r2SCAN predicts that ZrTi2Pd4Sb4 (No. 121) has an energy of formation of -0.71 eV/atom. r2SCAN predicts that SrCr5Se8 (No. 8) has a net moment of 1.14 μB/atom. r2SCAN+rVV10 gives TlMnPuSe3 (No. 63) a mean Bader basin volume (Tl) of 30.8 Å³, a mean Bader basin volume (Mn) of 13.9 Å³, a mean Bader basin volume (Pu) of 21.3 Å³ and a mean Bader basin volume (Se) of 33.7 Å³. HSE06 predicts that Li3Tb2HoSe6 (No. 12) (remark: 4f levels left out) has a theoretical least direct gap of 2.93 eV. r2SCAN gives LiAgS (Cmme) an electron mass (along c) of 0.36 m_e, an electron mass (along b) of 0.45 m_e and an electron mass (along a) of 0.89 m_e. r2SCAN+rVV10 gives La2CoInBi (No. 123) a field gradient Vzz (La) of 12.5 ×10²¹ V/m², a field gradient's asymmetry (La) of 0.89, a quadrupole coupling size (La) of 62.2 MHz, a highest NQR line (La) of 12.2 MHz, a field gradient Vzz (Co) of -14.2 ×10²¹ V/m² and a field gradient's asymmetry (Co) of 0.00. r2SCAN predicts that PdIrTe3 (No. 36) has a permittivity at 633 nm (ε1) of 4.0 and a permittivity at 633 nm (ε2) of 15. r2SCAN+rVV10 predicts that C12H22F3OP (No. 9) has a theoretical least direct gap of 4.24 eV. r2SCAN+U gives Li2NiO3 (No. 12) a mean Bader basin volume (Li) of 2.7 Å³, a mean Bader basin volume (Ni) of 6.5 Å³ and a mean Bader basin volume (O) of 11.7 Å³. r2SCAN predicts that CaPt2GaGe (P4/nmm) has an electrons per atom (filled shells, Ge 4s) of 1.5, a band centre from the Fermi level (filled shells, Ge 4s) of -9.44 eV, an electrons per atom (filled shells, Ge 4p) of 3.1 and a band centre from the Fermi level (filled shells, Ge 4p) of -4.10 eV. r2SCAN predicts that TiNi4Rh (No. 191) has an interband ε2 (3 eV) of 21 and an interband ε2 (5 eV) of 8.9. r2SCAN+rVV10 shifted to the HSE06 gap predicts that Y6FeBr10 (No. 2) has a refractive index at long wavelengths of 2.42, an electronic permittivity of 5.85, a refractive index at 589 nm of 2.60, a birefringence at long wavelengths of 0.192, a birefringence at 589 nm of 0.104 and an onset of direct absorption at 1 per μm of 0.79 eV. r2SCAN gives Nb3V8Al (No. 156) a mean Bader charge (Nb) of 0.36 e, a mean Bader charge (V) of -0.15 e and a mean Bader charge (Al) of 0.08 e. r2SCAN predicts that La3Cu2Sn2 (No. 71) has a states at the Fermi level of 0.57 per eV per atom. r2SCAN+rVV10 gives BaErCuSe3 (No. 63) an electron mass (along a) of 0.32 m_e, an electron mass (along b) of 0.81 m_e and an electron mass (along c) of 0.88 m_e. r2SCAN predicts that Y8Ge5Sb (No. 82) has an electrons per atom (filled shells, Sb 5s) of 1.5, a band centre from the Fermi level (filled shells, Sb 5s) of -10.07 eV, an electrons per atom (filled shells, Sb 5p) of 3.8 and a band centre from the Fermi level (filled shells, Sb 5p) of -3.23 eV. r2SCAN gives Sr3Pd2Au2Sn4 (No. 71) a states at the Fermi level of 0.49 per eV per atom. r2SCAN+U+rVV10 predicts that KCoMoCl6 (No. 5) has a field gradient Vzz (K) of -1.26 ×10²¹ V/m², a field gradient's asymmetry (K) of 0.01, a quadrupole coupling size (K) of 1.84 MHz, a highest NQR line (K) of 0.922 MHz, a field gradient Vzz (Co) of 8.30 ×10²¹ V/m² and a field gradient's asymmetry (Co) of 0.07. r2SCAN gives KLiO (No. 62) a nearest neighbours (Li–O) of 1.86 Å and a nearest neighbours (K–O) of 2.75 Å. r2SCAN predicts that ScZrSe (No. 63) has an energy of formation of -1.14 eV/atom. r2SCAN predicts that ZrNi2Cu (No. 59) has an elastic constant (C11) of 276 GPa, an elastic constant (C12) of 114 GPa, an elastic constant (C13) of 150 GPa, an elastic constant (C22) of 275 GPa, an elastic constant (C23) of 115 GPa and an elastic constant (C33) of 234 GPa. HSE06 gives RbMnH3 (No. 194) a theoretical band gap of 2.36 eV. r2SCAN gives IrPd4Pt4 (No. 139) a mean spins with what they induce (Ir) of 0.88 μB, a mean spins with what they induce (Pd) of 0.40 μB and a mean spins with what they induce (Pt) of 0.37 μB. r2SCAN+rVV10 predicts that AmI5 (Cm) has a theoretical band gap with spin-orbit coupling of 0.00 eV. r2SCAN gives TaFe4Ni (No. 216) a shear modulus of 96.8 GPa, a Young's modulus of 248 GPa, a Poisson ratio of 0.28, a density of 10.2 g/cm³, a hydrostatic bulk modulus of 187 GPa and a universal anisotropy index of 0.39. r2SCAN+rVV10 gives C6H8ClNO3 (No. 14) a distance to the next valence band of 0.00 eV. r2SCAN predicts that LaPtP (No. 187) has an interband ε2 (0.5 eV) of 18, an interband ε2 (0.75 eV) of 12, an interband ε2 (1 eV) of 5.6, an interband ε2 (1.25 eV) of 7.1, an interband ε2 (1.5 eV) of 20 and an interband ε2 (2 eV) of 13. r2SCAN+rVV10 gives TaMoSb (No. 129) a colour CIELAB (L*) of 79, a colour CIELAB (a*) of -1, a colour CIELAB (b*) of 8 and a colour CIELAB (C*) of 8. r2SCAN+rVV10 gives C21H21OP (No. 146) an electron mass (in the ab plane) of 3.2 m_e and an electron mass (along c) of 1.1 m_e. r2SCAN shifted to the HSE06 gap gives Ra3Hf2O7 (No. 139) a refractive index at 589 nm (across c) of 2.03 and a refractive index at 589 nm (along c) of 2.05. r2SCAN+rVV10 predicts that Fe2NbTe3 (No. 11) has an electrons per atom (filled shells, Te 5p) of 4.3 and a band centre from the Fermi level (filled shells, Te 5p) of -3.33 eV. r2SCAN+rVV10 predicts that LaAsSe (No. 62) has an interband ε2 (3 eV) of 9.2 and an interband ε2 (5 eV) of 11.